DFT results

1. N(CH3)3 on Ni-terminated δ-Ni2Si(100), axes b < a < c: rev-vdW-DF2 shortest N–Ni bond length between adsorbate and surface 2.04 Å, d(C–N) in the adsorbate 1.48 Å